* amorphous HfO$_{2}$ on an amorphous SiO$_{2}$ substrate, O atom (bonded to 4 Hf at 2.06 to 2.44 Å; 4.1 Å from the defect's centre; 2.8 Å into the amorphous HfO2 from the interface) at interstitial O (charge -2; 0.3 Å into the amorphous SiO2 from the interface) in a stack: r2SCAN ΔSCF on HSE06 geometries (remark: atoms' shifts narrowly missed their lab check; one small model of the interface; includes a wider rearrangement of the stack; atoms move off their sites) core-level O 1s binding-energy shift (relative to the mean line inside the amorphous HfO2 without the defect) -0.43 eV
* reaction Ni(iPr-amd)2* → Ni(iPr-amd)* + iPr-amd* on Al/Ni-terminated NiAl(110) precovered with 7.3 CH3 per nm², 1.64 nm² cell, iPr-amd: N,N'-diisopropylacetamidinate: harmonic transition-state theory on rev-vdW-DF2 (remark: this method missed its lab check on clean surfaces' barriers; the barrier may be too high, as the path starts above the reactants' lowest state; only an estimate, as no saddle converged; may be too fast, as any rise to the separated fragments isn't counted) log10 of the forward rate constant in s⁻¹ (200 °C) -16.3, log10 of the forward rate constant in s⁻¹ (300 °C) -11.4, log10 of the forward rate constant in s⁻¹ (400 °C) -8.0, log10 of the reaction probability per collision from the gas (300 °C, if the layer doesn't block it) -21.8